Q: What does r2SCAN on HSE06 geometries give for Al<sub>Sn</sub>–In<sub>Sn</sub> in rutile tin(IV) oxide (charge -1, spin 1/2, about Cs symmetry, nucleus: Sn with 6 O at 2.05 to 2.07 Å, 4.83 Å from the atom with the most spin) (remark: the isotropic part lacks core polarization)?
A: The isotropic ¹¹⁹Sn hyperfine coupling a is 17.3 MHz and the axial ¹¹⁹Sn hyperfine coupling b (A∥ = a + 2b) is 0.44 MHz.